DFT results

| crystal | space group | system | theory | atomic volume [Å^3/atom] |
|---|---|---|---|---|
| ordered Ge₀.₇₅Si₀.₂₅ | P3m1 | - | Tersoff (force field) | 22 |
| Ti₃VO₈ | Cm | -0.5% biaxial strain parallel to (001) | MACE-MPA-0 (machine-learned potential) | 12 |
| Y₄As₂Se₃ | P6̄m2 | - | GGA-PBE | 28 |
| WMo₅ | C2/m | +2% biaxial strain parallel to (100) | MACE-MPA-0 (machine-learned potential) | 16 |